DFT results

crystal & space group & case & theory & density of electronic states g(E) within roughly 0.4 eV on either side of the Fermi level [states/eV per atom] \\
\hline
trigonal barium disilicide & - & Na$_{\mathrm{Ba}}$ center, 16.7% Na-doped & HSE06 hybrid DFT & 0.212 \\
ThRuSi$_{3}$ & No. 107 & Al$_{\mathrm{Si}}$ center (4-fold site), 1 in every 15 substituted & DFT (PBEsol) & 0.389 \\